Task: estimate the hybrid DFT (HSE06) result for a near-interfacial O vacancy in the HfO2/GaAs(001) heterostructure (Ga-terminated substrate) (5.7 Å into the amorphous HfO2 from interface 2, the lower cation-terminated (001) face of GaAs against HfO2, at a site bonded to 3 Hf) (remark: one site in one model; shallow levels aren't counted; includes a wider rearrangement of the stack; the defect moves or rebonds away from this site; a lower structure may be missing).
Answer: stable charge across the gap of GaAs 2 e